| formula | system | functional | remark | ionisation energy (mean of both faces) [eV] | electron affinity (mean of both faces) [eV] | theoretical band gap (counting any surface states) [eV] |
|---|---|---|---|---|---|---|
| free-standing (100) slab of antipolar orthorhombic (Pbca) HfO<sub>2</sub> with 12 cation layers | hkl relative to a 10.0 Å × 5.2 Å × 5.0 Å cell, unpassivated | one-shot HSE06 on r²SCAN+rVV10 orbitals and geometries | not checked against measurements; the k-mesh can miss a band edge | 8.19 | 2.69 | 5.51 |